Computed values

- RbCl2F in Cm: LDA mean electron effective mass 1.05 electron masses
- B12SbP in R3m: WC mean electron effective mass 0.34 electron masses
- Ba2Cu2Cd2S5 in C2/m: r²SCAN+SOC mean electron effective mass 0.27 electron masses
- InRhZrMg in F-43m: LDA+SOC mean electron effective mass 0.73 electron masses